{"compound": "grain boundary diffusion of As along the Σ5 (310)[001] symmetric tilt grain boundary in fcc Rh", "method": "RPBE", "remark": "the same calculation in r2SCAN missed its lab check; may depend on the cell's width", "migration energy of the As interstitial or interstitialcy along [001] [eV]": 1.19, "migration energy of the As interstitial or interstitialcy along [1-30] [eV]": 1.57}